Formula, Symmetry, System, Method, Lattice parameter a [Å], Unit-cell parameter b [Å], c lattice constant [Å], Average distance from the impurity site to the 12 nearest atoms [Å], Volume change per atom [%]
FeCo3PtNi3, P2/m, "substitutional Cu impurity at the Co site (next to 2 Co, 2 Fe, 6 Ni and 2 Pt), 1 of 12 replaced", DFT (PBEsol), 5.028, 3.520, 5.066, 2.534, 0.262